DFT results

cubic Mo1 Ta2 V1 (Fm-3m); r2SCAN; electronic DOS at the Fermi energy: 0.78 per eV per atom
tetragonal Eu1 In1 N1 (P4/nmm); r2SCAN; electronic DOS at the Fermi energy: 0.78 per eV per atom
orthorhombic Fe1 Ge2 Y1 (Pnma); r2SCAN; electronic DOS at the Fermi energy: 0.33 per eV per atom
tetragonal Al1 Pd9 Ti2 (P4/mmm); r2SCAN; electronic DOS at the Fermi energy: 0.34 per eV per atom